Calculated properties

Calculations on an O atom (neighbours Ga at 1.80 Å (which has 4 O), In at 2.11 Å (5 O), In at 2.13 Å (5 O)) in amorphous InGaZnO4 of low density (4.75 g/cm³) (defect-free, quenched sample 1, 1 eV broadening, energy scale calibrated to ZnO's measured peak) with LAK with a full core hole on r²SCAN geometries (remark: not checked against measurements; a learned potential made the glass) yield a σ_peak (O K-edge absorption, 1st of 2 peaks) of 0.98 Mb and a cross section at the 2nd of 2 maxima in the O K-edge NEXAFS of 0.82 Mb.
Calculations on the band of the rock of SiH3 bonded to Si (2 modes per cell) at the reacting site after the step Si2H6(g) → SiH3* + SiH3* (at the two atoms of one dimer (bare Si and bare Ge)) on Si (001) (2×1 phase, H-capped elsewhere) (in-plane cell area of 2.4 nm²) with r²SCAN+rVV10 (remark: not checked against measurements; this method's intensities are noisy on Si and Ge, and weak ones by twofold or more; the product may have lower forms) yield an IR intensity per cell with the field normal to the surface of 1.3 km/mol.
Calculations on the gas-phase dissociation c-C4H6F2 → C4H6F (SMILES F[C]1CCC1) + F (parent molecule: 1,1-difluorocyclobutane) with CCSD(T)//ωB97X-D3(BJ) (remark: not checked against measurements) yield a D_0 of 5.24 eV.
Calculations on a free-standing (101) film of 6 cation layers cut from tetragonal (P42/nmc) Hf0.5Zr0.5O2 (indexed on a 3.6 × 3.6 × 5.2 Å cell, Hf and Zr in alternate planes, bare, doped with 1 La for Hf and 1 interstitial H per 45 Å² cell, dopants in the outermost cation layer) with r²SCAN+rVV10 (remark: this method missed its lab check; the doped film is only metastable with the dopants in the middle) yield an energy of segregation from the slab's innermost layers (negative when energetically favourable) of -2.703 eV per La.
Calculations on tricarbonyl(trimethylenemethane)ruthenium adsorbed on Cl-terminated α-cristobalite SiO2(101) (4.9 Cl/nm²) (A = 1.63 nm² per cell) with r²SCAN+rVV10 yield an adsorption-induced change in cell dipole moment, positive with the positive end outward of 0.32 e Å, a ZPE correction to E_ads of 0.02 eV and an entropy of adsorption in the harmonic approximation at 250 °C and 1 bar of -177 J/(mol K).
Calculations on P on Ga's site in α-Ga2O3 (R-3c) (neutral, averaged over directions) with r²SCAN + T-matrix and Boltzmann transport (remark: this method missed its lab check) yield a defect concentration for a 10% reduction in lattice thermal conductivity at 300 K of 7.2e+19 per cm³.
With RPBE, we obtain for the Ir/TaN/Ir via interface, fcc Ir(111) on both sides, with 7 atomic planes of N-terminated rock-salt TaN(111) (bottom/middle/top, surface cell ratio 4:3:4, ε_max = 0.7%, in-plane rotation of close-packed rows between adjacent crystals 30° (lower interface), 30° (upper interface), twin-related leads) (remark: the same calculation in r2SCAN missed its lab check; an idealized interface; a lower structure may exist) an adhesion energy between the TaN and the upper Ir of 0.62 J m⁻².
With transition-state theory on rev-vdW-DF2//r²SCAN+rVV10, we obtain for the reaction Mo(PhEt)2 → C16H19Mo* + H* (by C-H scission; Mo(PhEt)2 = bis(ethylbenzene)molybdenum) at a full inhibitor layer of butylphosphonic acid (bound by BuPO3H2 → PC4H10O3* + ½ H2; 5.4 per nm²), less one molecule per cell, on bare W(110) slab (supercell area 1.48 nm², p_gas = 10 Pa) (remark: not checked against measurements; an unconfirmed saddle; the reference layer relaxed to a lower form; with estimated vibrations) an Arrhenius activation energy of the reaction from the adsorbed state at 250 °C of 2.26 eV, a log10 of the forward rate constant from the adsorbed state (s⁻¹) at 250 °C of -10.1, a lg(k_rev/s⁻¹), T = 250 °C of 9.2 and a log10 of the reactive sticking probability at 250 °C of -24.7.
Calculations on an undercoordinated Si site (three C neighbors, one dangling bond) to which F has been added near the boundary between SiO2 and the polar planes of 4H-SiC (model 2) (in the 4H-SiC, 0.8 Å away from interface 1 with SiO2, Si face (0001)) with HSE06 (remark: one site in one model; the site was built around H, so may be tight; a lower structure may be missing; not checked against measurements) yield an energy of the passivation reaction with atoms taken from or returned to F2 molecules, for a Fermi level in the middle of the 4H-SiC band gap (negative when exothermic) of -5.03 eV and a passivation reaction energy (negative if exothermic) from HF, releasing 1/2 H2 (Fermi level at mid-gap of 4H-SiC) of -2.12 eV.
Calculations on the (111) facet of TiN (titanium nitride) (Fm-3m) (asymmetric 17.1 Å slab cleaved across an interlayer gap of 1.22 Å to expose nitrogen and titanium faces, positions optimized in the 1×1 cell, titanium face, Ti lying 2.33 Å deeper than the outermost atom) with r²SCAN (remark: r2SCAN probably overstates the clean faces' magnetism) yield an outward displacement from the ideal bulk position of 0.03 Å, a magnitude of the lateral shift from the unrelaxed bulk position of 0.00 Å, a Bader effective charge Q of 1.79 e, a shortest Ti-N interatomic distance of 2.112 Å and a site-resolved magnetic moment of 0.10 μB.
Calculations on the reaction Ru(tmm)(CO)3 → Ru(tmm)(CO)2* + CO* (Ru(tmm)(CO)3 = tricarbonyl(trimethylenemethane)ruthenium) at a full inhibitor layer of butylamine (bound by BuNH2 → C4H10N* + ½ H2; 2.5 per nm²) on bare Ru(0001) (1.57 nm² cell) with r²SCAN+rVV10 (remark: not checked against measurements; the inhibitors move aside, over an unknown barrier) yield an energy of the adsorbed products relative to the separated reactants of -3.54 eV.
With HSE06 on r²SCAN geometries, we obtain for an In atom (bonded to 6 O; 4.00 Å from the defect) at an O vacancy (charge 0; the missing O was bonded to 3 In and 1 Zn; nearest metals In at 1.7 Å, In at 2.1 Å, Zn at 2.3 Å, In at 2.4 Å and Zn at 3.3 Å) in amorphous indium gallium zinc oxide with an atomic ratio of In:Ga:Zn = 4:1:1 (remark: such values missed their lab check, which had only other elements; a learned potential made the glass; it may ionize in a larger cell) a nuclear quadrupole interaction constant C_Q(¹¹⁵In) of 216 MHz.